Simulation summary

| Crystal | Symmetry | System | Theory | Remark | Result |
|---|---|---|---|---|---|
| NaAlF4 | Cmcm | - | PET-MAD-S 1.6 (machine-learned potential) | - | formation energy -3.63 eV/atom |
| hexagonal ordered In0.5Ga0.5S0.5Se0.5 | P63mc, no. 186 | sheet, 1-layer slab | r2SCAN+D3(BJ) | - | cleavage energy 0.26 J/m2 |
| cubic sodium thioarsenate (001) surface | I-43m, no. 217 | 14.0 Å thick film | PBEsol | - | surface energy 0.30 J/m2 |
| trigonal ordered HfS0.5Se1.5 | P3m1, no. 156 | neutral point defect S_Se (site 3 of 3), 24 atoms/cell | PBE+D3(BJ) | - | mean outward shift of the defect site's first shell of neighbours -0.024 Å; largest shift of a host atom 0.024 Å |
| 6H-cadmium iodide | P3m1, no. 156 | sheet, number of layers: 4 | PBE+D3(BJ) | - | electron affinity 3.97 eV |
| AgCuSn | I4/mmm | (001) surface, 12.6 Å film | PET-MAD-S 1.6 (machine-learned potential) | - | surface energy 0.55 J/m2 |
| rhombohedral MnBi2Se2Te2 | R-3m, no. 166 | - | r2SCAN+rVV10 | - | calculated band gap 0.97 eV |
| hexagonal intermetallic La7Sc | P-6m2, no. 187 | - | LDA | doubtful: it includes the strain energy of another functional's geometry | formation energy 0.11 eV/atom |